{"formula": "GdTaO4", "sg": "P2/c", "xc": "r2SCAN meta-GGA", "mean Bader charge (Gd) [e]": 2.23, "mean Bader charge (Ta) [e]": 2.97, "mean Bader charge (O) [e]": -1.30}
{"formula": "Al10Os2Yb", "sg": "Cmcm", "xc": "r2SCAN meta-GGA", "electrons per atom (filled shells, Yb 5d)": 2.2, "band centre from the Fermi level (filled shells, Yb 5d) [eV]": -3.34, "electrons per atom (filled shells, Yb 4f)": 13.7, "band centre from the Fermi level (filled shells, Yb 4f) [eV]": -0.37, "electrons per atom (filled shells, Os 5d)": 7.4, "band centre from the Fermi level (filled shells, Os 5d) [eV]": -2.91}
{"formula": "AuPt3Mg4", "sg": "R-3m", "xc": "r2SCAN meta-GGA", "wavelength (dip in reflectance) [nm]": 650, "reflectance (dip in reflectance) [%]": 70}
{"formula": "PtMn2Ta", "sg": "P4/mmm", "xc": "r2SCAN meta-GGA", "nearest neighbours (Mn–Pt) [Å]": 2.70, "nearest neighbours (Ta–Mn) [Å]": 2.70}